With r2SCAN+rVV10, we obtain for antipolar orthorhombic (Pbca) ZrO2 with Mn on 9.38% of the cation sites and compensating vacancies on 4.69% of the O sites (stress-free, one quasi-random Zr29Mn3O61 cell) (remark: not checked against measurements; a more distorted form of the stress-free polar phase is lower) a relative energy (polar Pca2_1 phase = 0) of -12.7 meV per formula unit.

With transition-state theory with Eckart tunneling on r2SCAN-D4//ωB97X-D3(BJ), we obtain for the gas-phase protolysis Al(CH3CH(CH3)O)(CH3)2 + HCl → Al(CH3CH(CH3)O)(CH3)Cl + CH4 (remark: the same calculation in ωB97M-V missed its lab check on rates) a log10 of the high-pressure-limit rate constant (cm³ molecule⁻¹ s⁻¹) at 100 °C of -13.0, a log10 of the high-pressure-limit rate constant (cm³ molecule⁻¹ s⁻¹) at 200 °C of -13.2, a log10 of the high-pressure-limit rate constant (cm³ molecule⁻¹ s⁻¹) at 300 °C of -13.3 and a log10 of the high-pressure-limit rate constant (cm³ molecule⁻¹ s⁻¹) at 400 °C of -13.3.

With r2SCAN ΔSCF on HSE06 geometries, we obtain for an O atom (bonded to 3 Hf at 1.95 to 2.25 Å; 4.6 Å into the amorphous HfO2 from the interface) in a stack of atomistic model 2 of the all-amorphous HfO2-on-SiO2 stack (remark: atoms' shifts narrowly missed their lab check; one small model of the interface) a core-level shift (CLS) of O 1s from its mean binding energy at interior sites of the amorphous HfO2 of -0.29 eV.

Calculations on Al in place of Hf paired with a vacancy of O at the 180° domain wall on (100) in polar orthorhombic (Pca21) HfO2 (with the tetragonal pattern kept and the polar layers in register, charge +1, defect at (0, 0, 0) and (0.25, -0.25, 0.25) of the non-polar parent's cell, 3-fold O site, one defect per 51 Å² of wall) with r2SCAN+rVV10 (remark: not checked against measurements; uncorrected for its images' field, which can attract the wall) yield an absolute energy difference between the two domains of 0.719 eV.

Calculations on the gas-phase reaction SiH3Cl + HF → SiH3F + HCl with ωB97M-V//PBE0-D3(BJ) (remark: not checked against measurements; the barrier from the reactants' complex may be much higher) yield a one-step activation enthalpy at 298 K relative to the separated reactants of 101.8 kJ/mol, a ΔG‡ (298 K, 1 bar), one step, relative to separated reactants of 139 kJ/mol, a ΔG‡ (500 K, 1 bar), one step, relative to separated reactants of 164 kJ/mol and a ΔG‡ (700 K, 1 bar), one step, relative to separated reactants of 190 kJ/mol.

With ωB97M-V//ωB97X-D3(BJ), we obtain for gaseous SiF3(NH3) (name: amminetrifluorosilicon) a Si 3s character of the orbital vacated on vertical ionization of 36 %, a Si 3p character of the orbital vacated on vertical ionization of 27 %, a F 2p character of the orbital vacated on vertical ionization of 16 %, a N 2p character of the orbital vacated on vertical ionization of 8 %, a hole-orbital weight outside the occupied free-atom shells (vertical ionization) of 7 % and an RMS radius of the orbital vacated by vertical ionization of 1.6 Å.

Calculations on a Ga atom (bonded to 4 O; 3.03 Å from the defect) at an O vacancy (charge 0; the missing O was bonded to 1 Ga and 2 Zn; nearest metals Ga at 1.6 Å, Zn at 1.7 Å, Zn at 2.1 Å, Zn at 2.9 Å and Ga at 3.0 Å) in underdense amorphous InGaZnO4 of density 5.24 g/cm³ with r²SCAN (remark: not checked against measurements; a learned potential made the glass; includes a lasting rearrangement of the glass; with the core hole its sign may differ) yield an initial-state Ga 1s core-level shift (CLS) from the mean Ga binding energy in the defect-free film of -0.02 eV and a Ga 1s binding energy shift in the initial-state approximation, relative to the same atom without the defect of 0.18 eV.

With PBEsol on r2SCAN+rVV10 geometries, we obtain for an isolated slab with 5 metal-atom layers built from bulk ferroelectric Pca21 Hf0.5Zr0.5O2 in the (111) orientation (P along c, Hf and Zr ordered on alternate planes, adsorption of 1 × (Cl⁻ on the positive side, H⁺ on the negative side) per 45 Å²) (remark: not checked against measurements) an E_surf (mean of both faces, relative to the crystal and free HCl at 0 K) of 0.91 J m-2, an energy with respect to the bulk monoclinic (P21/c) phase and isolated HCl at 0 K of 313.3 meV per cation, a total energy of the corresponding bulk phase relative to the bulk m-phase (P21/c) of 55.2 meV per cation and a ΔE_rxn per pair of charges added to the faces (clean-slab reference, HCl consumed, exothermic if negative) of -2.488 eV.

With r²SCAN, we obtain for a N dopant on an O site neighboring H in an interstitial position in alpha-aluminium oxide (charge-state-specific ground-state geometry) (remark: not checked against measurements) an algebraically smallest eigenvalue of Pij, the elastic dipole tensor, in the 0 charge state (positive if the crystal expands) of 2.6 eV, a median of the three elastic dipole tensor eigenvalues for the defect with charge 0 (positive when the crystal tends to expand) of 5.4 eV and a highest principal component of the elastic dipole tensor, P_max (charge state 0, positive for expansion of the host) of 8.8 eV.

With r2SCAN+rVV10, we obtain for tetrakis(dimethylamido)molybdenum adsorbed on bare TiSi2 (C54) (001) (1.57 nm² surface unit cell) (remark: not checked against measurements; the slab has a lower form) a molecular E_ads, negative for exothermic adsorption of -4.54 eV.

Calculations on a single gas-phase pair of neutral K and Zr atoms (lowest-lying state found, measured from the free-atom dissociation limit) with scalar-relativistic CCSD(T) (remark: not checked against measurements) yield an interatomic potential energy U(r) at r = 0.9 Å of 206.2 eV, an interatomic potential energy U(r) at r = 1 Å of 135.4 eV, an interatomic potential energy U(r) at r = 1.1 Å of 91.47 eV, an interatomic potential energy U(r) at r = 1.2 Å of 62.67 eV, an interatomic potential energy U(r) at r = 1.3 Å of 43.45 eV and an interatomic potential energy U(r) at r = 1.4 Å of 30.45 eV.

With GGA-PBEsol, we obtain for interstitial Zr in Zr4Al3 (P6/mmm) (remark: the same calculation in r2SCAN missed its lab check on diffusion in compounds; its lowest form is Zr on Al's site plus Al interstitial; a lower path may exist) an ETS for migration along [001], with the unreconstructed defect as the energy zero of 0.68 eV.

Calculations on Ti in an interstitial position in wurtzite gallium mononitride (P63mc) (charge +2, spin 1, about C3v symmetry, nucleus: N with 4 Ga at 1.98 to 2.02 Å and 1 Ti at 2.34 Å, 2.34 Å from the atom with the most spin, mean of 3 alike) with r2SCAN on HSE06 geometries (remark: in a test radical the isotropic part was over 25% off the all-electron value) yield a ¹⁴N Fermi contact hyperfine constant of 5.49 MHz and an axial part b of the ¹⁴N hyperfine interaction (A∥ = a_iso + 2b) of 0.92 MHz.

With HSE, we obtain for amorphous gallium zinc oxide (Ga:Zn = 1:2 in atomic ratio) with interstitial hydrogen (mean over 5 sites with 1 Ga and 1 Zn nearby) (remark: a learned potential made the glass; probably too shallow; leaves out levels buried in the valence band) an occupied KS level of H measured from the conduction-band minimum, q = -1 of -2.43 eV.

Calculations on H(ads) on the Nb (110) facet (H areal density 1.6 nm⁻², minimum-energy site) with BEEF-vdW on rescaled rev-vdW-DF2 geometries (remark: the same calculation in rev-vdW-DF2 missed its lab check on pure metals) yield a chemisorption energy of hydrogen (reference: 0.5 H2 gas, exothermic negative) of -0.79 eV.

With ωB97M-V//PBE0-D3(BJ), we obtain for the gas-phase reaction YCp2(SH) → YCp2 + SH (remark: not checked against measurements) a bond dissociation enthalpy at 298 K of 423.3 kJ/mol, a free energy change ΔG for the reaction at 298 K, 1 bar of 380 kJ/mol, a free energy change ΔG for the reaction at 500 K, 1 bar of 349 kJ/mol and a free energy change ΔG for the reaction at 700 K, 1 bar of 319 kJ/mol.